crystal & system & theory & WBI(Zr–O_leaving) & IAO charge on the central Zr atom [e] & IAO partial charge of the leaving oxygen atom [e] \\
\hline
the third transition state in the aqueous cleavage of the Zr-O bond of Zr(OH)3-OZr(OH)3 (a cluster model of ZrO2) by HF & 4 further explicit waters, etchant at 1 mol/L, a path on which the metal first binds the new group; at this point: 2 H transfers & ωB97M-V/SMD//B3LYP-D4 & 0.31 & 1.76 & -0.78 \\